Simulation summary

gaseous SiCl2Br2, name: dibromodichlorosilane
functional: G0W0@ωB97X-D3(BJ)//ωB97X-D3(BJ)
remark: not checked against measurements
BE of occupied level 10 (levels counted from the highest, degeneracies grouped): 24.8 eV
BE of occupied level 11 (levels counted from the highest, degeneracies grouped): 25.7 eV
BE of occupied level 12 (levels counted from the highest, degeneracies grouped): 26.8 eV